| formula | symmetry | functional | result |
|---|---|---|---|
| NiSc6Br10 | P-1 | DFT-HSE06 | computed least direct gap 1.22 eV; computed band gap with spin-orbit coupling 1.12 eV |
| AlCOSc | P63mc | GW (G₀W₀@r2SCAN) | computed least direct gap 3.76 eV; quasiparticle weight at valence top 0.77; quasiparticle weight at conduction bottom 0.77 |